Calculated properties

Within r2SCAN meta-GGA, Sc₂CrC₂ (space group C2/m) is found to have an average distance from Cr to its 3 nearest neighbors of 1.891 Å.